Cu2SeTe2Zr (C2/m); DFT (r2SCAN); colour CIELAB (L*): 68; colour CIELAB (a*): -2; colour CIELAB (b*): -1; colour CIELAB (C*): 2